Computed values

HSE06 run on ZrIr2Zn (Fm-3m, No. 225), (1 1 0) slab, d_slab = 8.9 Å finished: WF = 4.35 eV
PET-MAD-S 1.6 (machine-learned potential) run on Cd4HgS5 (Imm2, No. 44), (0 1 0) slab, d_slab = 10.3 Å finished: surface energy σ = 0.45 J/m^2
HSE06 run on 6R-CaSi2 (R-3m), neutral H interstitial, 24-atom cell (remark: doubtful) finished: average DOS within approximately ±0.4 eV of the Fermi level = 0.193 states/eV per atom
HSE06 run on Ti5NbCN5 (P3m1, No. 156), neutral C vacancy, 48-atom simulation cell, with respect to the elemental phases (remark: doubtful: it includes the strain energy of another functional's geometry) finished: ΔEf = 1.29 eV
LDA run on Co2Cu2Ag3Al (P4mm, No. 99) finished: calculated band-gap energy = 0.00 eV
r²SCAN run on Mn3AuN (Pm-3m, No. 221), neutral interstitial B, 35 atoms/cell (remark: not the ground state) finished: average DOS within approximately ±0.4 eV of the Fermi level = 0.280 states/eV per atom, spin polarization P close to the Fermi level = -25.35 %, total spin moment ms of the cell = 74.75 Bohr magnetons, maximum local spin moment = 3.495 Bohr magnetons
optPBE-vdW run on Hf2ZrTi3N6 (P3m1, No. 156), Ta at the Hf position (site 2 of 2), 1/8 substitution (remark: doubtful: it includes the strain energy of another functional's geometry) finished: substitution energy = 1.12 eV
r²SCAN run on Hf12Al3Sn (P4/mmm), neutral Hf vacancy (site 4 of 5), 32-atom cell finished: average DOS within approximately ±0.4 eV of the Fermi level = 0.843 states/eV per atom
HSE06 run on InAl3As2Sb2 (P3m1, No. 156), (11-20) slab, d_slab = 6.4 Å finished: calculated minimum vertical band gap = 1.232 eV
GGA-PBEsol run on La2CuSn6 (Amm2, No. 38) finished: atomic volume = 26.1 Å³/atom
HSE06 run on HfTiS4 (P21, No. 4), (0 0 1) slab, d_slab = 12.2 Å finished: conduction band minimum below the vacuum level = 4.42 eV
r²SCAN run on Mo2Ga2C (P63/mmc, No. 194), Fe at the Mo position, 1/16 substitution finished: average DOS within approximately ±0.4 eV of the Fermi level = 0.391 states/eV per atom, spin polarization P close to the Fermi level = -5.09 %, total spin moment ms of the cell = 2.272 Bohr magnetons, maximum local spin moment = 2.500 Bohr magnetons
HSE06 run on Zr5C4 (R-3m, No. 166), (10-11) slab, d_slab = 5.7 Å (remark: doubtful: it includes the strain energy of another functional's geometry) finished: surface energy σ = 3.24 J/m^2
TM run on TiVAl2 (P4/mmm, No. 123), (1 1 0) slab, d_slab = 3.8 Å finished: total magnetic moment per atom = 0.18 μ_B/atom
r²SCAN run on CaMg2La (Fm-3m, No. 225), Ti at the Ca position, 1/8 substitution finished: substitution energy = 1.15 eV
GGA-PBEsol run on LaAg6Al2 (P4/mmm, No. 123) finished: average DOS within approximately ±0.4 eV of the Fermi level = 0.432 states/eV per atom
LDA run on HfTiTaPd (P4mm, No. 99) finished: average DOS within approximately ±0.2 eV of the Fermi level = 0.882 states/eV per atom, mean Fermi speed = 3.842 10⁵ m/s
GGA-PBEsol run on MgNbRuAl (F-43m), neutral Mg-on-Ru antisite, 32-atom cell, from the pure elements finished: ΔEf = 4.26 eV
LDA run on NbVF6 (Fm-3m), neutral Nb vacancy, 32-atom cell (remark: not the ground state) finished: average DOS within approximately ±0.4 eV of the Fermi level = 0.727 states/eV per atom, spin polarization P close to the Fermi level = 15.67 %, total spin moment ms of the cell = 7.049 Bohr magnetons, maximum local spin moment = 2.351 Bohr magnetons
r²SCAN run on MnAl3, film with its surfaces parallel to the (100) planes, ca. 9 Å thick, outermost aluminum exchanged for gallium (remark: doubtful) finished: WF = 3.81 eV
r²SCAN+SOC run on Ta2Si (I4/mcm), Zn substituting for Si, 1 in 8 finished: average DOS within approximately ±0.4 eV of the Fermi level = 0.505 states/eV per atom
r²SCAN run on Mg2Y6C (C2/m), (001) surface, 11.4 Å film finished: average DOS within approximately ±0.2 eV of the Fermi level = 1.482 states/eV per atom
PET-OMAD-S+D3(BJ) (machine-learned potential) run on Al2Si2P3Br3 (P31m, No. 157), 2D sheet, 1 layer thick finished: cleaving energy = 0.38 J/m^2
GGA-PBEsol run on Fe5RhPt2 (I4/mmm, No. 139), Ni at the Rh position, 1/4 substitution finished: average DOS within approximately ±0.4 eV of the Fermi level = 1.151 states/eV per atom, spin polarization P close to the Fermi level = -17.18 %, total spin moment ms of the cell = 57.18 Bohr magnetons, maximum local spin moment = 2.727 Bohr magnetons